{"compound": "tetragonal As2Zn", "space_group": "I4_122", "system": "neutral zinc antisite on the arsenic site (Zn_As), 24-atom cell, Zn-rich growth conditions", "method": "DFT (PBEsol)", "remark": "doubtful", "energy of formation [eV]": 1.61}
{"compound": "orthorhombic C4Ta3Zr", "space_group": "Pmmm", "system": "neutral missing tantalum atom (v_Ta) (site 1 of 2), 32-atom supercell, referenced to the pure elements", "method": "SevenNet-l3i5 (machine-learned potential)", "energy of formation [eV]": 4.80}
{"compound": "tetragonal BaCa4Sr4", "space_group": "I4/mmm", "system": "neutral barium antisite on the strontium site (Ba_Sr), 27-atom supercell, referenced to the pure elements", "method": "PET-OMat-S (machine-learned potential)", "energy of formation [eV]": 0.05}
{"compound": "PbFCl-type BiBrO", "system": "neutral missing oxygen atom (v_O), 24-atom supercell, referenced to the pure elements", "method": "rev-vdW-DF2", "energy of formation [eV]": 3.90}
{"compound": "orthorhombic Cl4Cu2KLi", "space_group": "I222", "system": "neutral lithium antisite on the copper site (Li_Cu), 32-atom supercell, referenced to the pure elements", "method": "DFT (LDA)", "remark": "doubtful: it includes the strain energy of another functional's geometry", "energy of formation [eV]": -2.40}
{"compound": "tetragonal Ru5Sc4W", "space_group": "P4/mmm", "system": "neutral scandium antisite on the tungsten site (Sc_W), 40-atom supercell, referenced to the pure elements", "method": "MACE-MPA-0 (machine-learned potential)", "energy of formation [eV]": -1.50}
{"compound": "Ca3Cu3Zn8", "space_group": "C2/m", "system": "neutral Cu vacancy (4-fold site), 28-atom cell, from the pure elements", "method": "hybrid DFT (HSE06)", "remark": "doubtful: it includes the strain energy of another functional's geometry", "energy of formation [eV]": 0.41}
{"compound": "trigonal B6TaTi2", "space_group": "P-31m", "system": "neutral interstitial hydrogen (H_i), 27-atom supercell, referenced to the pure elements", "method": "r²SCAN+SOC", "energy of formation [eV]": 2.07}
{"compound": "monoclinic Ca3LaSr2Te6", "space_group": "C2/m", "system": "neutral missing tellurium atom (v_Te) (next to 3 Ca and 3 Sr), 36-atom supercell, referenced to the pure elements", "method": "PET-MAD-S 1.6 (machine-learned potential)", "energy of formation [eV]": 4.78}
{"compound": "tetragonal AgCoRu6", "space_group": "P4/mmm", "system": "neutral silver antisite on the cobalt site (Ag_Co), 32-atom supercell, referenced to the pure elements", "method": "BEEF-vdW", "remark": "doubtful: it includes the strain energy of another functional's geometry", "energy of formation [eV]": 2.52}
{"compound": "tetragonal HfInPd2", "space_group": "P4/mmm", "system": "neutral missing hafnium atom (v_Hf), 32-atom supercell, referenced to the pure elements", "method": "hybrid DFT (HSE06)", "remark": "doubtful: it includes the strain energy of another functional's geometry", "energy of formation [eV]": 2.95}
{"compound": "cubic Mo15Ta", "space_group": "Pm-3m", "system": "neutral tantalum antisite on the molybdenum site (Ta_Mo) (site 1 of 4), 32-atom cell, Ta-rich growth conditions", "method": "DFT (PBEsol)", "energy of formation [eV]": -0.55}
{"compound": "monoclinic Hf2Mg3N6Ta", "space_group": "C2/m", "system": "neutral missing magnesium atom (v_Mg) (site 1 of 2), 36-atom supercell, referenced to the pure elements", "method": "DFT (PBEsol)", "energy of formation [eV]": 2.03}
{"compound": "TaW2Mo", "space_group": "F-43m", "system": "neutral Mo-on-W antisite (next to 4 Mo and 4 W), 32-atom cell, from the pure elements", "method": "PET-MAD-S 1.6 (machine-learned potential)", "energy of formation [eV]": 0.06}
{"compound": "monoclinic Ge2LaPt", "space_group": "P2_1/m", "system": "neutral missing platinum atom (v_Pt), 32-atom supercell, referenced to the pure elements", "method": "MACE-MPA-0 (machine-learned potential)", "energy of formation [eV]": 2.18}
{"compound": "trigonal GeSi3Sn2", "space_group": "P3m1", "system": "neutral missing silicon atom (v_Si) (site 6 of 6), 36-atom supercell, referenced to the pure elements", "method": "DFT (PBEsol)", "remark": "doubtful: a label or description may not fit the structure that was computed", "energy of formation [eV]": 1.06}
{"compound": "monoclinic ordered Sn0.0625Ge0.125Si0.8125", "space_group": "Cm", "system": "neutral missing silicon atom (v_Si) (site 3 of 9), 32-atom supercell, referenced to the pure elements", "method": "PET-OMat-S (machine-learned potential)", "energy of formation [eV]": 3.13}
{"compound": "monoclinic CaO4SiSr", "space_group": "P2_1/m", "system": "neutral interstitial lithium (Li_i), 28-atom supercell, referenced to the pure elements", "method": "hybrid DFT (HSE06)", "remark": "doubtful: it includes the strain energy of another functional's geometry", "energy of formation [eV]": 1.88}
{"compound": "ceria (CeO2)", "space_group": "Fm-3m", "system": "neutral oxygen interstitial (O_i), 48-atom cell, O-rich growth conditions", "method": "DFT (PBEsol)", "energy of formation [eV]": 1.56}
{"compound": "hexagonal AgCu6In", "space_group": "P-6m2", "system": "neutral interstitial oxygen (O_i), 24-atom supercell, referenced to the pure elements", "method": "DFT (PBEsol)", "energy of formation [eV]": -0.24}
{"compound": "NiAs-type NiPo", "system": "neutral missing polonium atom (v_Po), 32-atom cell, Ni-rich growth conditions", "method": "AM05", "remark": "doubtful: it includes the strain energy of another functional's geometry", "energy of formation [eV]": 1.74}
{"compound": "trigonal BiIrY", "space_group": "P31m", "system": "neutral missing bismuth atom (v_Bi), 27-atom supercell, referenced to the pure elements", "method": "DFT (r2SCAN)", "energy of formation [eV]": 1.94}
{"compound": "Co5Ni", "space_group": "P-62m", "system": "neutral Ni vacancy, 36-atom cell, Ni-rich", "method": "MACE-MPA-0 (machine-learned potential)", "energy of formation [eV]": 1.71}
{"compound": "Sc2TiGa9", "space_group": "P4/mmm", "system": "neutral Sc interstitial, 24-atom cell, from the pure elements", "method": "DFT (LDA)", "remark": "doubtful: it includes the strain energy of another functional's geometry", "energy of formation [eV]": 2.10}
{"compound": "monoclinic BiGeSe2Y4", "space_group": "P2/m", "system": "neutral selenium interstitial (Se_i), 32-atom supercell, referenced to the pure elements", "method": "hybrid DFT (HSE06)", "remark": "doubtful: it includes the strain energy of another functional's geometry", "energy of formation [eV]": 0.52}
{"compound": "LaY4Al5", "space_group": "P4/mmm", "system": "neutral Y-on-Al antisite (14-fold site), 40-atom cell, from the pure elements", "method": "DFT (r2SCAN)", "energy of formation [eV]": 1.59}
{"compound": "tetragonal Ba3In4Ir4", "space_group": "I-42m", "system": "neutral interstitial nitrogen (N_i), 33-atom supercell, referenced to the pure elements", "method": "r²SCAN+SOC", "remark": "doubtful: it includes the strain energy of another functional's geometry", "energy of formation [eV]": 0.42}
{"compound": "AgSn5", "space_group": "Fmmm", "system": "neutral Sn vacancy (13-fold site), 24-atom cell, Ag-rich", "method": "optB86b-vdW", "remark": "doubtful: it includes the strain energy of another functional's geometry", "energy of formation [eV]": 0.57}
{"compound": "tetragonal GaTi2", "space_group": "I4/mmm", "system": "neutral titanium antisite on the gallium site (Ti_Ga), 27-atom cell, Ga-rich growth conditions", "method": "DFT (LDA)", "remark": "doubtful: it includes the strain energy of another functional's geometry", "energy of formation [eV]": 1.62}
{"compound": "tetragonal Br4I2Rb2Te", "space_group": "I4/m", "system": "neutral tellurium antisite on the iodine site (Te_I), 36-atom supercell, referenced to the pure elements", "method": "r²SCAN+rVV10", "energy of formation [eV]": 2.23}
{"compound": "monoclinic EuKS4Si", "space_group": "P2_1/m", "system": "neutral missing silicon atom (v_Si), 28-atom supercell, referenced to the pure elements", "method": "DFT (PBEsol)", "energy of formation [eV]": 3.45}
{"compound": "CuCd6InO8", "space_group": "P-42m", "system": "neutral O vacancy (next to 3 Cd and 1 In), 32-atom cell, from the pure elements", "method": "DFT (r2SCAN)", "energy of formation [eV]": 3.35}